With r2SCAN on HSE06 geometries, we obtain for N on O's site next to a vacancy of O in monoclinic ZrO2 (P21/c) (charge 0, spin 1/2, on the O site with 4 Zr at a mean 2.21 Å and the O site with 3 Zr at a mean 2.09 Å, about C1 symmetry, nucleus: Zr with 5 O at 2.06 to 2.29 Å and 1 N at 2.09 Å, 3.48 Å from the atom with the most spin) (remark: hardly checked against measurements for such a metal; much of the isotropic part may be the PAW potential's error; the isotropic part is numerically unsure by about 3 MHz; the orbital term is left out, and may be large; the isotropic part lacks core polarization; in a test radical the isotropic part was over 25% off the all-electron value) a ⁹¹Zr isotropic hyperfine coupling constant of -16.6 MHz.
With HSE, we obtain for interstitial H in HfZrO4 (Pc) (polar orthorhombic phase, Hf and Zr in alternate (001) planes, charge 0, spin 1/2, about C1 symmetry, nucleus: Zr with 7 O at 2.03 to 2.29 Å, 3.55 Å from the atom with the most spin) (remark: hardly checked against measurements for such a metal; this charge is never the stable one; much of the isotropic part may be the PAW potential's error; the isotropic part is numerically unsure by about 3 MHz; the orbital term is left out, and may be large; the isotropic part lacks core polarization) a ⁹¹Zr isotropic hyperfine coupling constant of -10.5 MHz.